Computed values

DFT-r2SCAN run on monoclinic TiMo2Al8 (Cm) finished: unit-cell parameter a = 9.241 Å, unit-cell edge length b = 3.710 Å, lattice constant c = 9.934 Å
DFT-r2SCAN run on trigonal KSr2Nb3O9 (P-3m1) finished: unit-cell parameter a = 5.692 Å, lattice constant c = 6.964 Å
DFT-PBEsol run on monoclinic Ag3MnF7 (Cm) finished: unit-cell parameter a = 8.573 Å, unit-cell edge length b = 7.096 Å, lattice constant c = 5.922 Å, volumetric mass density = 5.608 g cm⁻³, average nearest-neighbor distance = 1.948 Å, β (conventional cell) = 122.8 deg
DFT-PBEsol run on Hf3Si, (111) film, ~7 Å thick finished: unit-cell parameter a = 5.968 Å, average nearest-neighbor distance = 2.924 Å, separation of the outermost nuclei along the surface normal = 4.841 Å
DFT-r2SCAN run on ScB2C (Pmma), P substituting for C, 1 in 8 finished: unit-cell parameter a = 5.758 Å, unit-cell edge length b = 3.363 Å, lattice constant c = 4.197 Å, average of the 2 shortest interatomic distances from the doping site = 1.873 Å, change in cell volume per atom = 4.335 %
DFT-r2SCAN run on monoclinic Hg4Zn2Se3Te3 (Pm), substitutional arsenic impurity at the selenium site (site 1 of 3), 1/6 substitution finished: unit-cell parameter a = 7.530 Å, unit-cell edge length b = 4.357 Å, lattice constant c = 10.88 Å, average of the 4 shortest interatomic distances from the doping site = 2.487 Å, change in cell volume per atom = -0.879 %
DFT-PBEsol run on trigonal Ta6NbVC4 (P3m1), substitutional molybdenum impurity at the vanadium site, 1/4 substitution finished: unit-cell parameter a = 3.080 Å, lattice constant c = 19.49 Å, average of the 3 shortest interatomic distances from the doping site = 2.117 Å, change in cell volume per atom = 0.346 %
DFT-r2SCAN run on cubic Cr4SnS8 (F-43m) finished: unit-cell parameter a = 10.14 Å, volumetric mass density = 3.718 g cm⁻³, average nearest-neighbor distance = 2.375 Å, minimum interatomic distance = 2.343 Å
DFT-HSE06 run on orthorhombic InGaAlP3 (Cmc2_1) finished: unit-cell parameter a = 3.953 Å, unit-cell edge length b = 20.57 Å, lattice constant c = 6.509 Å, volumetric mass density = 3.820 g cm⁻³, average nearest-neighbor distance = 2.393 Å, minimum interatomic distance = 2.359 Å
DFT-r2SCAN run on rhombohedral Na2PbMnCl6 (R3), substitutional selenium impurity at the chlorine site (site 1 of 2), 1/24 substitution finished: unit-cell parameter a = 6.932 Å, lattice constant c = 18.68 Å, average of the 4 shortest interatomic distances from the doping site = 2.795 Å, change in cell volume per atom = 0.202 %
DFT-HSE06 run on tetragonal Ba2CoSi2O7 (P-42_1m), substitutional strontium impurity at the barium site, Sr doping level: 12.5% finished: unit-cell parameter a = 8.213 Å, lattice constant c = 5.386 Å, average of the 8 shortest interatomic distances from the doping site = 2.710 Å, change in cell volume per atom = -1.144 %
DFT-r2SCAN run on orthorhombic BaAu2VSe4 (I222) finished: unit-cell parameter a = 6.546 Å, unit-cell edge length b = 8.114 Å, lattice constant c = 8.408 Å, volumetric mass density = 6.678 g cm⁻³, average nearest-neighbor distance = 2.514 Å, minimum interatomic distance = 2.367 Å
DFT-PBEsol run on cubic BaSrNiMoO6 (F-43m), substitutional cobalt impurity at the nickel site, 1/4 substitution finished: unit-cell parameter a = 7.904 Å, average of the 6 shortest interatomic distances from the doping site = 2.029 Å, change in cell volume per atom = 0.156 %
DFT-r2SCAN run on SrHgO2 (R-3m), Bi substituting for Hg, 1 in 7 finished: unit-cell parameter a = 3.854 Å, lattice constant c = 19.05 Å, average of the 2 shortest interatomic distances from the doping site = 2.075 Å, change in cell volume per atom = 0.302 %
DFT-r2SCAN run on trigonal CoPdNi (P3m1) finished: unit-cell parameter a = 2.608 Å, lattice constant c = 25.03 Å
DFT-r2SCAN run on monoclinic ZnInGeN3 (P2_1) finished: unit-cell parameter a = 5.725 Å, unit-cell edge length b = 5.317 Å, lattice constant c = 5.733 Å